Simulation summary

gaseous WH2F⁻ (quintet, anion of: fluorodihydridotungsten) was studied in B2GP-PLYP-D3(BJ)//ωB97X-D3(BJ), where its triplet–quintet electronic energy gap, E(triplet) − E(quintet) equals 0.25 eV.
gaseous FeI(CO)3⁺ (quintet, cation of: tricarbonyliodoiron) was studied in r²SCAN-D4//ωB97X-D3(BJ) (remark: a ground state's spin is unsure), where its triplet–quintet electronic energy gap, E(triplet) − E(quintet) equals -0.08 eV.
Within r²SCAN-D4//ωB97X-D3(BJ), gaseous V(SH)2⁻ (quintet, anion of: bis(sulfanyl)vanadium) (remark: the triplet is spin-contaminated, so the true gap may differ much) is found to have a triplet–quintet electronic energy gap, E(triplet) − E(quintet) of 0.50 eV.
Within B2GP-PLYP-D3(BJ)//ωB97X-D3(BJ), gaseous MoCl(OEt) (name: chloro(ethoxo)molybdenum) is found to have a triplet–quintet electronic energy gap, E(triplet) − E(quintet) of 0.51 eV.
gaseous Mn(CO)4⁺ (quintet, cation of: tetracarbonylmanganese) was studied in PBE0-D3(BJ)//ωB97X-D3(BJ) (remark: a ground state's spin is unsure), where its triplet–quintet electronic energy gap, E(triplet) − E(quintet) equals 0.08 eV.
gaseous RuF5⁻ (quintet, anion of: ruthenium pentafluoride) was studied in PBE0-D3(BJ)//ωB97X-D3(BJ) (remark: a ground state's spin is unsure), where its triplet–quintet electronic energy gap, E(triplet) − E(quintet) equals 0.19 eV.
gaseous W(PF3) (name: (trifluorophosphine)tungsten) was studied in ωB97M-V//ωB97X-D3(BJ) (remark: the triplet is spin-contaminated, so the true gap may differ much; a ground state's spin is unsure), where its triplet–quintet electronic energy gap, E(triplet) − E(quintet) equals 0.13 eV.
Within ωB97M-V//ωB97X-D3(BJ), gaseous RuF(NH2) (name: amidofluororuthenium) is found to have a triplet–quintet electronic energy gap, E(triplet) − E(quintet) of 0.33 eV.
Within B2GP-PLYP-D3(BJ)//ωB97X-D3(BJ), gaseous FeCp⁻ (quintet, anion of: (cyclopentadienyl)iron) (remark: the triplet is spin-contaminated, so the true gap may differ much) is found to have a triplet–quintet electronic energy gap, E(triplet) − E(quintet) of 0.34 eV.
gaseous ReBr3 (name: rhenium tribromide) was studied in ωB97M-V//ωB97X-D3(BJ), where its triplet–quintet electronic energy gap, E(triplet) − E(quintet) equals 0.35 eV.
Within ωB97M-V//ωB97X-D3(BJ), gaseous V(OiPr) (name: isopropoxovanadium) (remark: the triplet is spin-contaminated, so the true gap may differ much) is found to have a triplet–quintet electronic energy gap, E(triplet) − E(quintet) of 0.29 eV.
gaseous VCl2⁻ (quintet, anion of: vanadium dichloride) was studied in B2GP-PLYP-D3(BJ)//ωB97X-D3(BJ), where its triplet–quintet electronic energy gap, E(triplet) − E(quintet) equals 0.51 eV.
Within B2GP-PLYP-D3(BJ)//ωB97X-D3(BJ), gaseous V(OH) (name: hydroxovanadium) (remark: the triplet is spin-contaminated, so the true gap may differ much) is found to have a triplet–quintet electronic energy gap, E(triplet) − E(quintet) of 0.49 eV.
Within ωB97M-V//ωB97X-D3(BJ), gaseous Fe(C4H6) (name: (butadiene)iron) (remark: the triplet is spin-contaminated, so the true gap may differ much) is found to have a triplet–quintet electronic energy gap, E(triplet) − E(quintet) of 0.31 eV.
Within B2GP-PLYP-D3(BJ)//ωB97X-D3(BJ), gaseous FeOCl2 (name: dichlorooxoiron) (remark: spin-contaminated) is found to have a triplet–quintet electronic energy gap, E(triplet) − E(quintet) of 0.15 eV.
Within r²SCAN-D4//ωB97X-D3(BJ), gaseous W(NO)⁺ (quintet, cation of: nitrosyltungsten) (remark: the triplet is spin-contaminated, so the true gap may differ much; a ground state's spin is unsure) is found to have a triplet–quintet electronic energy gap, E(triplet) − E(quintet) of 0.09 eV.
gaseous RuF2Cl⁻ (quintet, anion of: chlorodifluororuthenium) was studied in PBE0-D3(BJ)//ωB97X-D3(BJ), where its triplet–quintet electronic energy gap, E(triplet) − E(quintet) equals 0.23 eV.
gaseous Mo(CO)(NH3) (name: ammine(carbonyl)molybdenum) was studied in r²SCAN-D4//ωB97X-D3(BJ), where its triplet–quintet electronic energy gap, E(triplet) − E(quintet) equals 0.37 eV.
gaseous Mo(PMe3)2 (name: bis(trimethylphosphine)molybdenum) was studied in ωB97M-V//ωB97X-D3(BJ), where its triplet–quintet electronic energy gap, E(triplet) − E(quintet) equals 0.59 eV.
Within ωB97M-V//ωB97X-D3(BJ), gaseous NiO2 (name: nickel dioxide) (remark: the triplet is spin-contaminated, so the true gap may differ much; a ground state's spin is unsure) is found to have a triplet–quintet electronic energy gap, E(triplet) − E(quintet) of 0.03 eV.
gaseous Co(acac)2⁺ (quintet, cation of: bis(acetylacetonato)cobalt) was studied in B2GP-PLYP-D3(BJ)//ωB97X-D3(BJ) (remark: the triplet is spin-contaminated, so the true gap may differ much), where its triplet–quintet electronic energy gap, E(triplet) − E(quintet) equals 0.21 eV.
Within PBE0-D3(BJ)//ωB97X-D3(BJ), gaseous Ru(OMe)⁺ (quintet, cation of: methoxoruthenium) is found to have a triplet–quintet electronic energy gap, E(triplet) − E(quintet) of 0.31 eV.
Within r²SCAN-D4//ωB97X-D3(BJ), gaseous Ru(dmae)⁻ (quintet, anion of: (2-dimethylaminoethoxo)ruthenium) is found to have a triplet–quintet electronic energy gap, E(triplet) − E(quintet) of 0.36 eV.
gaseous FeOBr⁺ (quintet, cation of: bromooxoiron) was studied in r²SCAN-D4//ωB97X-D3(BJ) (remark: the triplet is spin-contaminated, so the true gap may differ much), where its triplet–quintet electronic energy gap, E(triplet) − E(quintet) equals 0.66 eV.
gaseous Nb(OH) (name: hydroxoniobium) was studied in PBE0-D3(BJ)//ωB97X-D3(BJ) (remark: the triplet is spin-contaminated, so the true gap may differ much), where its triplet–quintet electronic energy gap, E(triplet) − E(quintet) equals 0.70 eV.
gaseous Nb(SH)2⁻ (quintet, anion of: bis(sulfanyl)niobium) was studied in r²SCAN-D4//ωB97X-D3(BJ) (remark: a ground state's spin is unsure), where its triplet–quintet electronic energy gap, E(triplet) − E(quintet) equals 0.44 eV.
gaseous Re(OH)2⁻ (quintet, anion of: dihydroxorhenium) was studied in B2GP-PLYP-D3(BJ)//ωB97X-D3(BJ), where its triplet–quintet electronic energy gap, E(triplet) − E(quintet) equals 0.34 eV.
Within B2GP-PLYP-D3(BJ)//ωB97X-D3(BJ), gaseous MoCl2(NH2)⁻ (quintet, anion of: amidodichloromolybdenum) is found to have a triplet–quintet electronic energy gap, E(triplet) − E(quintet) of 0.34 eV.
gaseous WI2 (name: tungsten diiodide) was studied in PBE0-D3(BJ)//ωB97X-D3(BJ), where its triplet–quintet electronic energy gap, E(triplet) − E(quintet) equals 0.76 eV.
gaseous NbMe2⁻ (quintet, anion of: dimethylniobium) was studied in ωB97M-V//ωB97X-D3(BJ) (remark: a ground state's spin is unsure), where its triplet–quintet electronic energy gap, E(triplet) − E(quintet) equals -0.01 eV.
gaseous CoS2⁺ (quintet, rearranged, cation of: cobalt disulfide) was studied in B2GP-PLYP-D3(BJ)//ωB97X-D3(BJ) (remark: the triplet is spin-contaminated, so the true gap may differ much; a ground state's spin is unsure), where its triplet–quintet electronic energy gap, E(triplet) − E(quintet) equals 0.12 eV.
gaseous Ru(NMe2)⁺ (quintet, cation of: (dimethylamido)ruthenium) was studied in B2GP-PLYP-D3(BJ)//ωB97X-D3(BJ) (remark: the triplet is spin-contaminated, so the true gap may differ much; a ground state's spin is unsure), where its triplet–quintet electronic energy gap, E(triplet) − E(quintet) equals 0.08 eV.